Calculated properties

A Ti dopant on a Nb site (TiNb) in ordered Ta0.5Nb0.5Al3 (P4/mmm, #123) (1/4 substitution) was studied in PBEsol, where its density of states within about 0.4 eV of the Fermi level equals 0.203 states/eV per atom.
Ta3Fe (Fm-3m, #225) was studied in RPBE, where its density of states within about 0.4 eV of the Fermi level equals 0.890 states/eV per atom.